La2NiCdO6 (R-3), R-3 order with 50% unlike pairs by DFT (r2SCAN) → total energy with respect to the R3̄ configuration with 57% unlike-atom pairs 72.50 meV per atom